DFT results

formula; system; method; computed E_gap [eV]; experiment
B3 zinc monoxide; +1.5% uniaxial strain along [111]; HSE06@PBE; 2.4; unstrained ZnO (zinc blende, F-43m): band gap = 3.27 eV